First-principles data

compound & space group & theory & remark & result \\
\hline
interface of β-Ga1.5Al0.5O3 with β-Ga0.5Al1.5O3, strained to β-Ga0.5Al1.5O3 ($\bar{2}$01) & - & a dielectric-dependent hybrid + SOC & this method failed a lab check: barrier for holes & VBO (β-Ga1.5Al0.5O3 − β-Ga0.5Al1.5O3) 0.337 eV \\
rhombohedral ScLuO$_{3}$ & R3c & DFT (r2SCAN) & - & bulk modulus 171 GPa \\
ZnO(10$\bar{1}$0)/Hf$_{2}$N$_{2}$S(0001) interface & - & r2SCAN+rVV10 & - & work of separation (WoS) 1.80 J/m²; shortest distance across the interface 2.03 angstrom; interface dipole potential -0.481 eV \\
Ta8Ge & I4/mmm & DFT (r2SCAN) & - & density 15.84 g/cm3; formation energy with respect to competing phases 80 meV/atom; cohesive energy 7.57 eV per atom; electronic density of states at the Fermi level N(E$_{F}$) 0.78 per eV per atom \\
La3Ta2N6 & I4/mmm & DFT (r2SCAN) & - & shear modulus 91 GPa; E 231 GPa \\
F-43m CdS(110) on P63/mmc InGaO3(11-20) & - & r2SCAN+rVV10 & - & work of separation (WoS) 0.928 J/m²; shortest distance across the interface 2.24 angstrom; interface dipole potential 1.06 eV \\
PrH$_{2}$(110)/hexagonal GaN(11$\bar{2}$0) interface & - & r2SCAN+rVV10 & - & shortest distance across the interface 1.76 angstrom; interface dipole potential -2.43 eV \\
PbI$_{2}$(0001) [4H polytype]/Sb$_{2}$Se$_{3}$(100) interface & - & r2SCAN+rVV10 & - & work of separation (WoS) 0.167 J/m²; shortest distance across the interface 3.81 angstrom; interface dipole potential -0.0567 eV \\